Computed values

[r²SCAN] an O vacancy holding two H in amorphous In-Ga oxide (In:Ga = 1:1) (remark: a learned potential made the glass; not checked against measurements): std. dev. over sites of the min. single-hop barrier height, 2 H on metals → H on metal + OH, q = 0 = 0.13 eV, σ of the lowest single-hop E_m over sites (H transfer from metal to metal, charge 0) = 0.51 eV
[HSE06 (relaxed in HSE06)] missing oxygen atom in amorphous Ga-Zn oxide with an Ga-to-Zn atomic ratio of 5:1 (remark: a learned potential made the glass; not checked against measurements): inter-site standard deviation of the lowest single-step vacancy migration energy, charge +2 = 0.44 eV
[HISS] interstitial H in amorphous InGaZnO4 of low density (5.53 g/cm³) (remark: a learned potential made the glass; not checked against measurements; only 11 of 32 sites gave a value; in r2SCAN it would probably ionise first at some sites; a larger cell would probably lower r2SCAN's barrier at some sites): site-to-site spread (SD) of the lowest single-jump barrier, metal-site H to OH, q = -1 = 0.34 eV
[HISS] interstitial H in amorphous In-Ga-Zn oxide (In:Ga:Zn = 3:1:1) (remark: a learned potential made the glass; not checked against measurements; only 6 of 32 sites gave a value; a larger cell would probably lower r2SCAN's barrier at most sites): site-to-site spread (SD) of the lowest single-jump barrier, metal-site H to OH, q = -1 = 0.26 eV
[HSE] substitutional hydrogen on an oxygen site, H_O, in amorphous indium gallium zinc oxide (In:Ga:Zn = 5:1:6) (remark: a learned potential made the glass; not checked against measurements; in r2SCAN it would probably ionise first at some sites): site-to-site spread (SD) of the lowest single-jump barrier, metal-site H to OH, q = +1 = 0.32 eV, σ of the lowest single-hop E_m over sites (H transfer from metal to metal, charge +1) = 0.43 eV
[HSE] hydrogen interstitial (H_i) in a-In-Ga-Zn-O with In:Ga:Zn = 4:2:3 (remark: a learned potential made the glass; not checked against measurements; in r2SCAN it would probably ionise first at some sites): σ of the lowest single-hop E_m over sites (H transfer from metal to metal, charge -1) = 0.44 eV
[r²SCAN] hydrogen interstitial (H_i) in a-In-Ga-Zn-O with In:Ga:Zn = 1:1:4 (remark: a learned potential made the glass; not checked against measurements; in r2SCAN it would probably ionise first at some sites): σ of the lowest single-hop E_m over sites (H transfer from metal to metal, charge -1) = 0.27 eV
[HSE] missing oxygen atom in amorphous Ga-Zn oxide with an Ga-to-Zn atomic ratio of 2:1 (remark: a learned potential made the glass; not checked against measurements; in r2SCAN it would probably ionise first at most sites; a larger cell would probably lower r2SCAN's barrier at some sites): inter-site standard deviation of the lowest single-step vacancy migration energy, charge 0 = 0.59 eV